DFT results

r2SCAN run on MnNi₂Ir (No. 123) finished: reflectance at 450 nm = 65 %, reflectance at 550 nm = 64 %, reflectance at 633 nm = 62 %, reflectance at 650 nm = 62 %
r2SCAN+rVV10 run on MgSO₄·5H₂O (No. 2) finished: electron effective mass m* = 0.52 m_e